Simulation summary

With r2SCAN+rVV10, we obtain for AgHg$_{2}$GaTe$_{4}$ (I-42m) a formation energy of -0.2 eV/atom. With DFT (r2SCAN), we obtain for In$_{5}$Se$_{5}$Br (Pmn2$_{1}$) a formation energy of -0.7 eV/atom. With DFT (r2SCAN), we obtain for Na$_{2}$AuAs (Cmcm) a formation energy of -0.6 eV/atom. With DFT (r2SCAN), we obtain for Ba$_{2}$TaN$_{3}$ (C2/c) a formation energy of -1.3 eV/atom. Calculations on ordered Ba$_{0.25}$Sr$_{0.75}$TiO$_{3}$ (P4/mmm) with r2SCAN+rVV10 yield a formation energy of -3.5 eV/atom. Calculations on In2VO5 (Pna21) with r2SCAN+U yield a formation energy of -2.1 eV/atom. With DFT (r2SCAN), we obtain for Ca$_{2}$CuIn$_{3}$ (Cm) a formation energy of -0.5 eV/atom. With DFT (r2SCAN), we obtain for LiThCu$_{4}$ (F-43m) a formation energy of -0.1 eV/atom. Calculations on MgSb$_{2}$Te$_{4}$ (R-3m) with hybrid DFT (HSE06) yield a formation energy of -0.4 eV/atom. With hybrid DFT (HSE06), we obtain for Y2W2O9 (P21/c) a formation energy of -2.8 eV/atom. With r2SCAN+rVV10, we obtain for CaY3In4 (R-3m) a formation energy of -0.6 eV/atom. Calculations on Li2CaGeO4 (I-42m) with hybrid DFT (HSE06) yield a formation energy of -2.3 eV/atom.